First-principles data

Formula  Symmetry  System  Functional  Workfunction [eV]
CoRh  C2/m  (001)-oriented surface, 3.9 Å film  DFT (PBEsol)  5.0